- Rb2AgBr3Cl (Amm2): LAK density of states within about 0.4 eV of the Fermi level 0.337 states/eV per atom
- NaLi3O4 (Cm): r2SCAN mean distance from Li to its 5 nearest neighbours 2.075 Å, mean distance from Na to its 5 nearest neighbours 2.184 Å
- HfIrCuAl (F-43m), vanadium incorporated on the hafnium sublattice, 1/8 substitution: r2SCAN substitution energy 0.84 eV
- V2W7 (P-3m1), (10-10) surface plane, 15.2 Å slab: optB88-vdW density of states within about 0.2 eV of the Fermi level 0.585 states/eV per atom
- YNbSn (P4/nmm): r2SCAN density of states within about 0.2 eV of the Fermi level 0.963 states/eV per atom
- MoRuNi (P21/m), (010) surface, 8.4 Å film: HSE06 density of states within about 0.2 eV of the Fermi level 0.637 states/eV per atom
- PuCo2 (Fd-3m): LDA density of states within about 0.4 eV of the Fermi level 3.320 states/eV per atom, largest spin moment on one atom 0.000 μB
- HfAgZn (P4/nmm): SevenNet-0 (machine-learned potential) (remark: doubtful: it relaxed to a cell whose proportions differ from the given one's by over 8%; without LO-TO splitting) top optical phonon 157 cm-1